RPBE on rescaled r²SCAN geometries run on Ru-Al compound RuAl (space group #221), C bound to the Ru vacancy, C coordinated by 2 Al and 3 Ru, vacancy formation energy included, C from CH4 releasing H2, removed Ru referenced to elemental Ru (remark: not checked against measurements; a site further from the vacancy may bind it more) finished: E_sol (no ZPE) = 4.22 eV, E_sol incl. r2SCAN ZPE = 3.70 eV
RPBE//r²SCAN+rVV10 run on α-cristobalite SiO2(101) with single silanols (one OH per surface Si) at 4.9 per nm², reaction O-Hf(C5H5)(NMe2)2* + H2S → O-Hf(C5H5)(NMe2)(SH)* + HNMe2 (co-reactant's ligand exchange; following O-H* + HfCp(NMe2)3 → O-Hf(C5H5)(NMe2)2* + HNMe2; the grafted Hf is bonded to one O of the surface), lateral cell area of 1.63 nm² (remark: not checked against measurements) finished: adsorption energy before reaction, E(adsorbed) − E(separated) = 0.01 eV, energy of the separated products relative to the separated reactants = -0.58 eV, energy of the separated products relative to the separated reactants, at the best site found = -0.74 eV, reaction energy from separated reactants to adsorbed products, before desorption = 0.32 eV, desorption energy of the gas-phase product = -0.90 eV
r²SCAN on r²SCAN+rVV10 geometries run on freestanding anatase (I41/amd) TiO2 (112) slab with 6 cation layers, +2% in-plane biaxial strain, unpassivated (remark: not checked against measurements; these methods wrongly put other TiO2 phases below rutile) finished: energy relative to the bulk rutile (P42/mnm) phase without strain = 263.8 meV per cation, energy of the equally strained crystal that it was cut from relative to the bulk rutile (P42/mnm) phase without strain = -26.5 meV per cation
DFT-PBEsol run on Hf0.5Zr0.5O2 with the monoclinic P21/c structure and 12.5% cationic substitution by Ti, cell and ions relaxed to zero stress, single Hf14Zr14Ti4O64 SQS cell finished: mean strain-clamped static permittivity, electronic plus ionic = 21.7, smallest principal component of the clamped static dielectric tensor = 17.0, middle principal static relative permittivity at fixed strain = 22.9, highest principal static relative permittivity at constant strain = 25.3
dielectric-dependent range-separated hybrid r²SCAN run on B on S's site in free-standing monolayer 1T-HfS2 (remark: depends on the cell's size; such values missed their lab check) finished: charge-state transition level (2-/0) referenced to the VBM = 2.48 eV, charge-state transition level (2-/0) under the CBM = 0.58 eV, defect level ε(0/-2) with respect to the vacuum level = -5.02 eV
LC-ωPBE-D3(BJ)/SMD//B3LYP-D4 run on reaction of H3O⁺(aq) with the SiO2 model cluster SiF3-OSi(OSiH3)3 that hydrolyzes the Si–O bond, 3 added explicit waters, c(etchant) = 1 mol/L, along the associative path (remark: this method missed its lab check; probably too high, as the hydronium must stay beside the bond) finished: G(TS4) − G(separated reactants) for Si-O cleavage at 25 °C = 67.0 kJ/mol, product-complex free energy at 25 °C, referenced to the free reactants = 53.8 kJ/mol
LAK on r²SCAN geometries run on low-density a-InGaZnO4 model with ρ = 4.75 g·cm⁻³, O atom (neighbours Ga at 1.81 Å (which has 4 O), Zn at 1.98 Å (4 O), In at 2.14 Å (5 O); 3.23 Å from the defect) at an O vacancy holding one H (charge -1; as H on metal; the missing O was bonded to 2 In and 1 Ga; nearest metals Ga at 1.6 Å, In at 2.3 Å, Ga at 3.3 Å, In at 3.6 Å and In at 3.7 Å) (remark: such values missed their lab check; a learned potential made the glass; metals trap two of the electrons, and in HSE06 such forms are almost never as stable as charge +1; the sign means little, as η is near 1) finished: oxygen-17 quadrupolar coupling C_Q = 4.34 MHz, asymmetry parameter η of the electric field gradient tensor = 0.98
HSE06-D3(BJ)//r²SCAN+rVV10 run on amorphous Si3N4 with 4.3 NH2 and 4.3 NH per nm², reaction [C2H3O2]* + MoF6 → F* + [C2H3O2]MoF5 at a full inhibitor layer of acetic acid (bound by AcOH + NH2* → C2H3O2* + NH3; 4.3 per nm²), less one molecule per cell,, 1.16 nm² cell (remark: not checked against measurements; its edge-sharing tetrahedra may be unusually reactive; one patch of a glass that a learned potential made; the by-product is still bonded; the slab has a lower form) finished: reaction energy to the intermediate prior to byproduct loss, referenced to infinitely separated reactants = 0.29 eV
ωB97M-V/SMD//B3LYP-D4 with no outer waters and a literature proton hydration energy run on reaction [WO(C2O4)(OH)2(H2O)](aq) ⇌ [WO2(C2O4)(OH)(H2O)]⁻(aq) + H⁺(aq), ligand, in any protonation state: oxalate (remark: this method missed its lab check; the method's mean absolute error on like measurements is 4.1 log units) finished: −log Ka at 25 °C = -6.4, standard Gibbs free energy of reaction at 25 °C = -36.8 kJ/mol
PBE0-D3(BJ) run on gaseous SF5 finished: shortest S-F bond in the coordination sphere of the central atom = 1.544 Å, longest S–F distance from central atom to ligand = 1.605 Å, IAO charge on the central S = 2.29 e, Bader charge of the central S atom = 3.28 e
LC-ωPBE-D3(BJ)/SMD//B3LYP-D4 with no outer waters and a literature proton hydration energy run on deprotonation of [Ti(OH)3(H2O)3] in water to give [Ti(OH)4(H2O)]⁻, H2O and H⁺ (remark: the same calculation in ωB97M-V/SMD missed its lab check; the method's mean absolute error on like measurements is 4.1 log units) finished: −log Ka at 25 °C = 11.0
HISS run on monoclinic HfO2 (space group P21/c), In on Hf's site, net spin 2 μB at charge +1 and 1 μB at charge 0 (remark: the same atoms are lower as another defect; such values missed their lab check) finished: effective vibrational energy ħΩ of the charge +1 state along the +1/0 configuration coordinate = 27 meV, Franck–Condon shift dFC in charge state 0, from the geometry of charge state +1 = 1.37 eV, Huang–Rhys S of the final charge state 0 after a vertical transition at the geometry of charge state +1 = 41, effective vibrational energy ħΩ of the charge 0 state along the +1/0 configuration coordinate = 29 meV, emission FWHM at 0 K for electron capture in charge state +1 = 0.53 eV
scalar-relativistic r²SCAN run on isolated neutral B–Cd atom pair, for the lowest state found, signed by the polarity of the cadmium end finished: dipole moment μ at an interatomic distance of 0.9 Å = 0.36 D, dipole moment μ at an interatomic distance of 1 Å = 0.60 D, dipole moment μ at an interatomic distance of 1.1 Å = 0.84 D, dipole moment μ at an interatomic distance of 1.2 Å = 1.09 D, dipole moment μ at an interatomic distance of 1.3 Å = 1.35 D, dipole moment μ at an interatomic distance of 1.4 Å = 1.62 D
scalar-relativistic PBE0 run on isolated neutral Pd–Tl atom pair, lowest electronic state found, head-on collision, vs. center-of-mass energy (remark: not checked against measurements) finished: distance of closest approach r0 at E = 1000 eV = 0.754 Å, distance of closest approach r0 at E = 3000 eV = 0.554 Å
transition-state theory on r²SCAN+rVV10 run on clean (100) surface of TiN, reaction Ru(dmbd)(CO)3 → Ru(dmbd)(CO)2* + CO* (dissociative adsorption; dmbd = 2,3-dimethylbutadiene), lateral cell area of 1.16 nm² (remark: this method missed its lab check on barriers) finished: log k (base 10, s⁻¹) referenced to the adsorbed state, T = 100 °C = 2.8, log k (base 10, s⁻¹) referenced to the adsorbed state, T = 200 °C = 5.1, log k (base 10, s⁻¹) referenced to the adsorbed state, T = 300 °C = 6.5, log k (base 10, s⁻¹) referenced to the adsorbed state, T = 400 °C = 7.6
RPBE run on isolated Ru adatom on Cu(111) whose top layer contains Ta at a fraction of 1/4 (remark: not checked against measurements; the adatom is metastable, as it's lower once it enters or rearranges the surface; it may sink or react before it hops; the added element's arrangement is assumed) finished: lowest hopping diffusion barrier = 0.593 eV, Ea for exchange with a surface atom = 0.347 eV
HSE06 on r²SCAN geometries run on indium zinc oxide (amorphous, 1 In per 1 Zn), O atom (bonded to 4 In; 3.38 Å from the defect) at interstitial H (charge +1; as a hydroxyl; nearest metals In at 2.6 Å, Zn at 2.6 Å, In at 2.7 Å, In at 2.9 Å and In at 3.0 Å) (remark: such values missed their lab check; a learned potential made the glass; includes a lasting rearrangement of the glass) finished: oxygen-17 quadrupolar coupling C_Q = -2.87 MHz
rev-vdW-DF2 run on cobalt oxide CoO (space group #160) (remark: not checked against measurements; has imaginary modes; open d shells are described poorly without a U) finished: enthalpy of formation at 298 K from solid Co and O2 gas at 1 bar (harmonic approximation) = -0.786 eV per atom
HSE06-D3(BJ)//r²SCAN+rVV10 with a ωB97M-V cluster correction run on Si(110):H (1 H per top Si), etch step (*Si)(*SiH)2SiH + H(g) → (*SiH)2SiH2 + *Si• (H• breaking the Si-Si back bond), 1.25 nm² slab model (remark: not checked against measurements) finished: energy of reaction (infinitely separated reactants to product) = -0.93 eV
DFT (LDA) run on a (110) superlattice of perovskite SrTiO3 and SrZrO3, 1 and 1 cation planes in turn, stress-free, space group P21, pseudocubic axes a ≤ b (remark: the same calculation in PBEsol on the r2SCAN+rVV10 structure missed its lab check) finished: aa component of the electronic dielectric tensor = 5.20, clamped-ion permittivity along the b axis = 5.23, high-frequency relative permittivity parallel to the c axis = 4.90
CCSD(T)//ωB97X-D3(BJ) run on gas-phase dissociation LaCl2(NMe2) → LaCl2 + NMe2 (remark: not checked against measurements) finished: ΔE_diss(0 K) = 3.81 eV
DFT (LDA) run on a (001) superlattice of anatase TiO2 and SnO2, 3 and 1 cation planes in turn, stress-free, space group P-4m2, the ideal anatase cell's axes a ≤ b (remark: not checked against measurements) finished: a-axis lattice constant = 3.776 Å, unit cell parameter b = 3.776 Å, unit cell parameter c = 9.835 Å, V_cell/Z = 35.05 Å³
LAK on r²SCAN geometries run on indium gallium oxide (amorphous, 2 In per 1 Ga), In atom (bonded to 6 O; 3.55 Å from the defect) at an O vacancy (charge 0; the missing O was bonded to 2 In and 1 Ga; nearest metals In at 1.5 Å, In at 1.8 Å, Ga at 1.9 Å, Ga at 3.5 Å and In at 3.6 Å) (remark: such values missed their lab check, which had only other elements; a learned potential made the glass) finished: ¹¹⁵In nuclear quadrupole coupling constant (C_Q) = -188 MHz
rev-vdW-DF2//r²SCAN+rVV10 run on hydroxylated (-111) surface of monoclinic ZrO2, with 4.5 bridging OH groups per nm², reaction C2H3O2* + H2O → AcOH + OH* at a full inhibitor layer of acetic acid (bound by AcOH + OH* → C2H3O2* + H2O; 4.5 per nm²), slab cell with a surface area of 1.33 nm² (remark: r2SCAN+rVV10 missed its lab check on layers' densities and losses; a higher saddle may lie on the way; the saddle may be that of another motion) finished: activation energy from the adsorbed state = 1.36 eV, transition-state energy referenced to the reactants at infinite separation = 0.27 eV
optB88-vdW//rev-vdW-DF2 run on dissociation of adsorbed SiHI3 into SiHI2* and I* on Si-terminated CoSi2(111) (remark: not checked against measurements) finished: ΔrE for separately adsorbed species = -1.21 eV
DFT-PBEsol run on perovskite SrTiO3 supercell of 8 formula units with 1 Ti replaced by Y and another 1 by Ta, minimum-energy configuration among those sampled, fully optimized, P1 symmetry, a ≤ b ≤ c in pseudocubic notation (remark: not checked against measurements) finished: a-axis lattice constant = 3.948 Å, unit cell parameter b = 3.950 Å, unit cell parameter c = 3.979 Å, V_cell/Z = 62.06 Å³, average M–X–M angle between connected octahedra = 162.8 °, largest departure of a unit-cell angle from 90° = 0.1 °
rev-vdW-DF2 run on HBr adsorbed on Si-terminated C54-TiSi2(111) (remark: this method missed its lab check on binding energies) finished: free energy of adsorption with harmonic vibrational contributions at 200 °C and 10 Pa = 0.75 eV, free energy of adsorption with harmonic vibrational contributions at 300 °C and 10 Pa = 0.95 eV, free energy of adsorption with harmonic vibrational contributions at 400 °C and 10 Pa = 1.15 eV
r²SCAN on r²SCAN+rVV10 geometries run on Mo(110) with half a monolayer of O adsorbed at three-fold hollows in a (2×1) pattern, surface Mo atom (bonded to H, O and 10 Mo; 1.2 Å below the adsorbate-free surface's top heavy atom; one of 2 alike) beside reacted AsH3 (split into AsH (on Mo) and 2 × H (on Mo)), coverage 0.89 × 10¹⁴ cm⁻² (remark: other products may be lower) finished: Bader charge on Mo in the ground state = 0.46 e, q_Bader(Mo) with the core hole (hole charge included) = 0.01 e
r²SCAN ΔSCF on r²SCAN+rVV10 geometries run on Al2O3(0001) (α phase, clean surface), Cl atom (bonded to Ti, and to Al of the surface; Cl-Ti 2.47 Å, Cl-surface Al 2.27 Å) of intact adsorbed TiCl4, coverage 0.73 × 10¹⁴ cm⁻² (remark: its lab check passed, but had no case like this; partly dissociated, with a bond stretched by over 18%) finished: Cl 2p3/2 core-electron binding energy (CEBE) from the adsorbate-free substrate's vacuum level on a scale anchored to one measured line = 204.83 eV
ωB97M-V//r²SCAN+rVV10 run on ScF3(s) (space group Pm-3m), etch reaction ScF3(s) + 2 H(Me2amd)(g) → ScF(Me2amd)2(g) + 2 HF(g) (Me2amd = N,N'-dimethylacetamidinate) (remark: only r2SCAN+rVV10 has a lab check's verdict) finished: overall reaction energy per removed atom = 4.15 eV
rev-vdW-DF2//r²SCAN+rVV10 run on pristine W(110), reaction Mo(CO)6 → Mo(CO)5* + CO* at a full inhibitor layer of butylphosphonic acid (bound by BuPO3H2 → PC4H10O3* + ½ H2; 5.4 per nm²), less one molecule per cell,, slab cell with a surface area of 1.48 nm² (remark: not checked against measurements; a higher saddle may lie on the way; from a constrained structure, not a true saddle; the inhibitors move aside, over an unknown barrier; the reference layer relaxed to a lower form) finished: transition-state energy referenced to the reactants at infinite separation = 2.43 eV, activation energy from the adsorbed state = 2.87 eV, change in transition-state energy on inhibition, inhibited minus uninhibited, most favourable site on each surface = 7.27 eV
DFT (r2SCAN) run on amorphous Ga-Zn oxide (Ga:Zn = 1:2), O atom (bonded to 1 Ga and 2 Zn; 3.24 Å from the defect) at an O vacancy (charge 0; the missing O was bonded to 1 Ga and 2 Zn; nearest metals Zn at 1.4 Å, Ga at 1.5 Å, Zn at 2.2 Å, Ga at 3.2 Å and Ga at 3.5 Å) (remark: such values missed their lab check; a learned potential made the glass) finished: oxygen-17 quadrupolar coupling C_Q = 4.57 MHz, asymmetry parameter η of the electric field gradient tensor = 0.31